Computed values

HSE06 run on amorphous SiO2 with an amorphous Al2O3 overlayer, O atom (bonded to 1 Si at 1.61 Å and 1 Al at 1.75 Å with an angle of 118°; 2.4 Å from the defect's centre; 0.4 Å into the amorphous SiO2 from the interface) at an O vacancy with added H (charge -1; 1.4 Å into the amorphous Al2O3 from the interface) in a stack (remark: one small model of the interface; includes a wider rearrangement of the stack) finished: oxygen partial atomic charge (IAO scheme, ground state) = -0.94 e
HSE06 run on HfO2-on-SiO2 dielectric stack on the (001) surface of silicon, O atom (bonded to 1 Si at 1.61 Å and 2 Hf at 2.15 to 2.32 Å; 3.3 Å from the defect's centre; 0.4 Å into the amorphous HfO2 from the SiO2/HfO2 interface nearest the channel's lower face) at Si on Hf's site (charge 0; 1.9 Å into the amorphous HfO2 from the SiO2/HfO2 interface nearest the channel's lower face) in a stack (remark: one small model of the interface; includes a wider rearrangement of the stack) finished: oxygen partial atomic charge (IAO scheme, ground state) = -0.88 e
HSE06 run on Al2O3 on Ga-terminated GaSb(001), O atom (bonded to 1 Al at 1.71 Å and 2 Ga at 1.97 to 2.03 Å; 0.4 Å into the GaSb from the interface) in a stack (remark: one small model of the interface) finished: oxygen partial atomic charge (IAO scheme, ground state) = -0.90 e